{"compound": "Sc2Sb2Se3Te3", "space_group": "Pm", "method": "SevenNet-0 (machine-learned potential)", "Debye temperature from elastic wave velocities [K]": 114.1}
{"compound": "monoclinic InGa₂Sb₃", "space_group": "#8", "method": "SevenNet-0 (machine-learned potential)", "Debye temperature from elastic wave velocities [K]": 169.1}
{"compound": "orthorhombic WTiIr₂O₈", "space_group": "#71", "method": "DFT (PBEsol)", "Debye temperature from elastic wave velocities [K]": 439.3}
{"compound": "tetragonal ZnCdTe₂", "space_group": "#115", "method": "DFT-LDA", "Debye temperature from elastic wave velocities [K]": 194.3}
{"compound": "monoclinic Na₅InSe₄", "space_group": "#11", "method": "MACE-MPA-0 (machine-learned potential)", "Debye temperature from elastic wave velocities [K]": 182.1}
{"compound": "rhombohedral Mg₆SbAs₃", "space_group": "#166", "method": "PET-OMat-S (machine-learned potential)", "Debye temperature from elastic wave velocities [K]": 325.6}
{"compound": "monoclinic ScAl₂InN₄", "space_group": "#8", "method": "DFT (PBE)", "remark": "doubtful", "Debye temperature from elastic wave velocities [K]": 656.3}
{"compound": "monoclinic Ca₆Ge₂SO", "space_group": "#12", "method": "DFT-LDA", "Debye temperature from elastic wave velocities [K]": 321.6}
{"compound": "rhombohedral TiAlGa₂O₆", "space_group": "#146", "method": "MACE-MPA-0 (machine-learned potential)", "Debye temperature from elastic wave velocities [K]": 609.0}
{"compound": "monoclinic CoAl₅", "space_group": "#10", "method": "DFT (PBEsol)", "Debye temperature from elastic wave velocities [K]": 547.0}
{"compound": "InAl4Sb5", "space_group": "R3m", "method": "PET-OMat-S (machine-learned potential)", "Debye temperature from elastic wave velocities [K]": 250.1}
{"compound": "ZnGe2O5", "space_group": "Cmcm", "method": "DFT (r2SCAN)", "Debye temperature from elastic wave velocities [K]": 541.2}
{"compound": "monoclinic TiWO₄", "space_group": "#7", "method": "MACE-MPA-0 (machine-learned potential)", "Debye temperature from elastic wave velocities [K]": 396.2}
{"compound": "monoclinic Ba₄Cl₃F₅", "space_group": "#6", "method": "DFT (PBEsol)", "Debye temperature from elastic wave velocities [K]": 160.6}
{"compound": "tetragonal AlAg", "space_group": "#123", "method": "MACE-MPA-0 (machine-learned potential)", "Debye temperature from elastic wave velocities [K]": 190.0}
{"compound": "Cs4Hg2TeS3", "space_group": "Pm", "method": "PET-MAD-S 1.6 (machine-learned potential)", "Debye temperature from elastic wave velocities [K]": 86.76}
{"compound": "trigonal Nb₂Mn", "space_group": "#164", "method": "DFT (PBE)", "Debye temperature from elastic wave velocities [K]": 368.1}
{"compound": "cubic BaSrZr₂O₆", "space_group": "#225", "method": "DFT (PBE)", "Debye temperature from elastic wave velocities [K]": 542.2}
{"compound": "cubic Cd₃HgTe₄", "space_group": "#215", "method": "PBE+D3", "Debye temperature from elastic wave velocities [K]": 144.1}
{"compound": "cubic Co₃Ir", "space_group": "#221", "method": "DFT (r2SCAN)", "remark": "doubtful", "Debye temperature from elastic wave velocities [K]": 420.0}
{"compound": "trigonal Be₃Zn₃Se₃Te₂S", "space_group": "#157", "method": "MACE-MPA-0 (machine-learned potential)", "Debye temperature from elastic wave velocities [K]": 301.1}
{"compound": "tetragonal B₂SbAs", "space_group": "#115", "method": "AM05", "Debye temperature from elastic wave velocities [K]": 551.1}
{"compound": "tetragonal TaRuNiAl", "space_group": "#99", "method": "DFT (PBEsol)", "Debye temperature from elastic wave velocities [K]": 335.2}
{"compound": "monoclinic GeSn₃Si₂N₈", "space_group": "#6", "method": "PET-OMat-S (machine-learned potential)", "Debye temperature from elastic wave velocities [K]": 444.8}
{"compound": "monoclinic Ga₂Al₃P₂As₃", "space_group": "#8", "method": "PET-OMat-S (machine-learned potential)", "Debye temperature from elastic wave velocities [K]": 392.0}
{"compound": "monoclinic HfNb₂Zr₂N₅", "space_group": "#8", "method": "SevenNet-0 (machine-learned potential)", "Debye temperature from elastic wave velocities [K]": 469.9}
{"compound": "monoclinic Y₂ScAlN₄", "space_group": "#8", "method": "PET-OMat-S (machine-learned potential)", "Debye temperature from elastic wave velocities [K]": 438.3}
{"compound": "In4GaPAs4", "space_group": "Imm2", "method": "SevenNet-0 (machine-learned potential)", "Debye temperature from elastic wave velocities [K]": 218.4}
{"compound": "monoclinic InAlO₃", "space_group": "#8", "method": "MACE-MPA-0 (machine-learned potential)", "Debye temperature from elastic wave velocities [K]": 395.1}
{"compound": "AlNi", "space_group": "P4/mmm", "method": "DFT (PBE)", "remark": "doubtful", "Debye temperature from elastic wave velocities [K]": 506.4}
{"compound": "Cs4SnPb3F12", "space_group": "Im-3m", "method": "SevenNet-0 (machine-learned potential)", "Debye temperature from elastic wave velocities [K]": 200.0}
{"compound": "orthorhombic Li₄SiO₄", "space_group": "#63", "method": "rigid-ion Morse (force field)", "Debye temperature from elastic wave velocities [K]": 684.6}